Within vdW-DF-C09, Sr4HfZrTi2O12 in I4/mmm (remark: doubtful: it includes the strain energy of another functional's geometry) is found to have an enthalpy of mixing ΔH_mix from the P4/mmm end members Sr2HfTiO6 and Sr2ZrTiO6 of 0.072 meV per atom.